compound & space group & theory & remark & result \\
\hline
BaRaCaSeO6 & F-43m & vdW-DF2 & doubtful & hole mass (harmonic mean over directions) 1.915 m_e \\
AgZn3InSe5 & P1 & GGA-PBEsol & - & hole mass (harmonic mean over directions) 0.193 m_e \\
Ba6ZrSe5O3 & Fmm2 & LDA & - & hole mass (harmonic mean over directions) 1.345 m_e \\
MoCdInF6 & P312 & r²SCAN & - & hole mass (harmonic mean over directions) 2.799 m_e; largest spin moment on one atom 1.992 μB \\
Zn3NCl2I & Pm & r²SCAN & doubtful & hole mass (harmonic mean over directions) 0.510 m_e \\
NbGaF6 & P312 & r²SCAN & doubtful: it relaxed to a cell whose proportions differ from the given one's by over 8% & hole mass (harmonic mean over directions) 1.466 m_e; shear modulus (Hill average) 3.31 GPa; Young's modulus (Hill average) 9.06 GPa; elastic constant C11 12.07 GPa; elastic constant C12 7.80 GPa \\
TaMnIrAl & F-43m & LAK & - & hole mass (harmonic mean over directions) 0.540 m_e \\
CaMg2As2O8 & P-3 & GGA-PBEsol & doubtful & hole mass (harmonic mean over directions) 7.948 m_e \\
Mg3Hf2ZrO9 & Cmmm & r²SCAN & doubtful & hole mass (harmonic mean over directions) 0.637 m_e \\
La2SeSO6Cl2 & Pm & r²SCAN & doubtful & hole mass (harmonic mean over directions) 7.295 m_e \\
MgIn2S4 & I-4 & LDA & - & hole mass (harmonic mean over directions) 0.491 m_e \\
BePbZn2S4 & I-42m & GGA-PBEsol & - & hole mass (harmonic mean over directions) 0.511 m_e; elastic constant C11 107.9 GPa; elastic constant C12 60.11 GPa; elastic constant C13 58.74 GPa; elastic constant C33 53.19 GPa \\